DFT-HSE06 run on SiO2 layer on the (110) surface of silicon, Si atom (bonded to 3 O at 1.61 to 1.64 Å and 1 Si at 2.38 Å; 1.1 Å from the defect's centre; 4.1 Å into the amorphous SiO2 from the interface) at an O vacancy (charge 0; 4.7 Å into the amorphous SiO2 from the interface) in a stack (remark: one small model of the interface) finished: intrinsic-atomic-orbital (IAO) charge of Si (ground state) = 1.40 e